Simulation summary

| formula | symmetry | system | theory | remark | result |
|---|---|---|---|---|---|
| tetragonal Ac₄O₄BrCl₃ | No. 107 | - | DFT-PBEsol | - | E_f -3.20 eV/atom |
| rhombohedral SrGeF | No. 166 | - | DFT-r2SCAN | - | volume 20.9 A^3/atom |
| MgCd2S3 | P-3m1 | (10-10) surface, 6.5 Å film | DFT-PBEsol | - | ionization potential (IP) 4.89 eV |
| Al₅Cu₂ | - | (101) surface slab, around 8 angstroms thick, outermost copper swapped out for platinum | DFT-r2SCAN | - | D(E) averaged from about 0.2 eV below to about 0.2 eV above E_F 0.346 states/eV per atom |
| orthorhombic Pt₃TiTa₄ | No. 65 | - | MACE-MPA-0 (machine-learned potential) | doubtful: it relaxed to a cell whose proportions differ from the given one's by over 8% | E_f -0.52 eV/atom |
| Pb4SSe2Te | Cmmm | neutral Se vacancy, 32-atom cell | DFT-PBEsol | - | calculated gap between the highest occupied and lowest unoccupied levels 0.154 eV; calculated largest E_g near the Fermi energy 0.205 eV |
| Al2Ga4AsP5 | P1 | - | DFT-HSE06 | - | 50th-percentile optical transition energy 5.345 eV |
| (1 0 1)-oriented tetragonal La₄Ba₂As₃N₂ surface | No. 139 | 14.3 Å thick | DFT-HSE06 | doubtful: it includes the strain energy of another functional's geometry | E_surf 0.65 J m-2 |
| rhombohedral La₈P₃NS₃ | No. 166 | tellurium atom occupying a sulfur lattice site, substitution level 1/6 | DFT-r2SCAN | - | ΔE_sub 1.71 eV |
| Ta2VRh3Ni6 | C2/m | - | DFT-r2SCAN | - | E_f -0.38 eV/atom |
| rhombohedral ZnLaSbS | No. 166 | scandium atom occupying a lanthanum lattice site, substitution level 1/8 | DFT-HSE06 | - | calculated largest E_g near the Fermi energy 0.438 eV; calculated gap between the highest occupied and lowest unoccupied levels 0.438 eV |
| MoReS3Se | Cm | - | r²SCAN+D3(BJ) | - | lattice constant a 25.51 Å; b 3.173 Å; c lattice constant 5.557 Å |